First-principles data

r²SCAN run on amorphous Co83B10Fe7 (remark: a learned potential made the glass) finished: mass density ρm = 8.563 g/cm^3, mean number of nearest neighbours = 12.365, mean bond distance = 2.458 Å, E_form = 0.071 eV atom⁻¹
r2SCAN+rVV10 run on amorphous Ge27Te40Se33 (remark: a learned potential made the glass) finished: mass density ρm = 4.875 g/cm^3, Young's modulus of elasticity = 19.121 GPa, mean number of nearest neighbours = 2.577, mean bond distance = 2.537 Å, E_form = -0.058 eV atom⁻¹
r²SCAN run on Ni-Al-Nb-W glass (22 at.% Al, 12 at.% Nb and 7 at.% W, balance Ni) (remark: a learned potential made the glass; some cells are partly ordered) finished: dens. = 8.55 g/cm^3
r2SCAN+rVV10 run on amorphous As-Se-Si (33 at.% Se and 29 at.% Si, balance As) (remark: a learned potential made the glass) finished: mass density ρm = 3.800 g/cm^3, Young's modulus of elasticity = 25.928 GPa, mean number of nearest neighbours = 2.953, mean bond distance = 2.378 Å, E_form = -0.137 eV atom⁻¹